Calculations on KCd4As3 (P4/mmm) with r2SCAN+rVV10 yield a modulus of rigidity (G) of 10 GPa and a Young's modulus E of 27 GPa.
With DFT-r2SCAN, we obtain for AlPtSc (P-62m, No. 189) a net spin moment of 0.0 μB/atom.
Calculations on magnesium hexafluorosilicate (R-3, No. 148) with DFT-HSE06 yield a calculated energy gap of 10.1 eV.
Calculations on Na2HgO2 (I4/mmm) with an optimally tuned hybrid (PBE-based, with a spin-orbit correction) yield a calculated band gap indirectness (E_dir − E_g) from the optimally tuned hybrid of 0.13 eV.
Calculations on CrMnOsAl (F-43m) with DFT-r2SCAN yield a maximum local moment m_max of 3.36 μ_B, a μ_0M of 0.01 T, a magnitude of the spin polarization at the Fermi level of 83 % and a magnetic energy difference ΔE = E_other − E_FM (lowest-energy other order) of -423 meV per magnetic atom.
Calculations on Sc3Cu4Sn3 (P3m1) with DFT-r2SCAN yield an atomic volume of 18 Å^3/atom.
Calculations on Cd2CsSe3 (Cm, No. 8) (spin-restricted) with r2SCAN+rVV10 yield an atomic volume of 33 Å^3/atom.
With DFT-PBEsol, we obtain for Li4Ge7O16 (R-3m, No. 166) an atomic volume of 10 Å^3/atom.
Calculations on KICl (I4/mmm, No. 139) with DFT-r2SCAN yield a net spin moment of 0.0 μB/atom.
Calculations on ZnBe2N2 (I4/mmm) with DFT-r2SCAN yield a volumetric mass density of 3.68 g/cm³, a formation energy ΔE_cp relative to the most competing phases of 26 meV per atom and a cohesive energy of 4.53 eV atom⁻¹.
With DFT-r2SCAN, we obtain for Na3BSe3 (P6_3/m, No. 176) a compression modulus of 18 GPa.
With r2SCAN+rVV10, we obtain for CaLaOCl3 (Cmmm) a volumetric mass density of 3.62 g/cm³ and a cohesive energy of 5.21 eV atom⁻¹.
Calculations on MnLiF4 (I4_1md, No. 109) with r2SCAN+U yield a ΔH_f of -2.9 eV atom⁻¹.
With r2SCAN+D4, we obtain for S2Br2Cl2O3 (P-1, No. 2) a volumetric mass density of 2.64 g/cm³.
With DFT-r2SCAN, we obtain for FeCrAs (P-62m, No. 189) a net spin moment of 0.4 μB/atom.
Calculations on Th2N2Te (I4/mmm, No. 139) with rev-vdW-DF2 yield a ΔH_f of -1.9 eV atom⁻¹.
With DFT-r2SCAN, we obtain for NiCo3 (Pm-3m, No. 221) a ΔH_f of 0.0 eV atom⁻¹.
Calculations on HfThSr2O6 (P2_1/c, No. 14) with DFT-r2SCAN yield a ΔH_f of -3.6 eV atom⁻¹.
Calculations on lithium nickel oxide (C2, No. 5) with DFT-r2SCAN yield an atomic volume of 8 Å^3/atom.
With DFT-r2SCAN, we obtain for GaZnNa (Imma, No. 74) an atomic volume of 19 Å^3/atom.
With DFT-HSE06, we obtain for Pd2S3Cl (C2/m, No. 12) a calculated E_g (direct) of 1.47 eV.
With r2SCAN+rVV10, we obtain for potassium calcium bromide (Cmcm, No. 63) a volumetric mass density of 3.37 g/cm³, a formation energy ΔE_cp relative to the most competing phases of -20 meV per atom and a cohesive energy of 3.72 eV atom⁻¹.
Calculations on MnCoN2 (I-42d, No. 122) with DFT-r2SCAN yield an atomic volume of 10 Å^3/atom.
With DFT-r2SCAN, we obtain for Ir4YLa (F-43m, No. 216) a compression modulus of 198 GPa.
Calculations on YNaSe2 (R-3m, No. 166) with DFT-HSE06 yield a calculated E_g (direct) of 3.75 eV.
With DFT-r2SCAN, we obtain for MoKS2 (P2/c, No. 13) an atomic volume of 21 Å^3/atom.
Calculations on Rb4PdC16Cl6 (Pm) with r2SCAN+rVV10 yield a ΔH_f of -0.7 eV atom⁻¹.
With r2SCAN+U, we obtain for WCsF6 (P-1, No. 2) (remark: the magnetic order is undecided) a maximum local moment m_max of 0.44 μ_B, a μ_0M of 0.08 T and a magnetic energy difference ΔE = E_other − E_FM (lowest-energy other order) of 0.0 meV per magnetic atom.
Calculations on Tl2BrCl (R-3m, No. 166) with HSE06, on r2SCAN+rVV10's cells yield a HSE06 bandgap pressure coefficient dE_g/dP of -193.3 meV per GPa.
With DFT-r2SCAN, we obtain for CdMgCs (P-43m, No. 215) a volumetric mass density of 3.11 g/cm³, a cohesive energy of 0.93 eV atom⁻¹ and a total density of states (TDOS) at E_F of 0.609 per eV per atom.
With r2SCAN+U, we obtain for BaMn(CO3)F2 (P63/m) a net spin moment of 0.0 μB/atom.
With DFT-r2SCAN, we obtain for Bi2Mn3Sb (P6_3/mmc, No. 194) a ΔH_f of -0.1 eV atom⁻¹.